gas-phase reaction SnCpMe3 → SnMe3 + Cp by PBE0-D3(BJ) => shortest Sn-C separation between the reactant's central atom and its leaving ligand 2.227 Å, max. Sn-C bond length, leaving ligand in reactant 3.627 Å, cumulative Wiberg-Mayer bond order of the leaving ligand to the remaining fragment 0.82, relaxed bond stiffness (inverse compliance) of the bond being cleaved 148 N/m, Σq_Bader over the atoms of the leaving ligand, reactant state -0.47 e, De (frozen fragment geometries) 289 kJ mol⁻¹
the gas-phase reaction SnCpCl3 → SnCl3 + Cp by PBE0-D3(BJ) => shortest Sn-C separation between the reactant's central atom and its leaving ligand 2.167 Å, max. Sn-C bond length, leaving ligand in reactant 3.588 Å, cumulative Wiberg-Mayer bond order of the leaving ligand to the remaining fragment 0.89, relaxed bond stiffness (inverse compliance) of the bond being cleaved 178 N/m, Σq_Bader over the atoms of the leaving ligand, reactant state -0.26 e, De (frozen fragment geometries) 260 kJ mol⁻¹